Simulation summary

Q: What does GGA-PBEsol give for Co8SiGe (space group P4/m)?
A: The ΔE_mix vs. I4/m Co4Si and I4/m Co4Ge is -0.618 meV per atom, the Hill-averaged Poisson ratio is 0.341, the v_L (polycrystal) is 6.102 km/s, the transverse wave speed c_T in a polycrystalline solid is 2.995 km/s and the Debye temperature derived from elastic moduli is 456.9 K.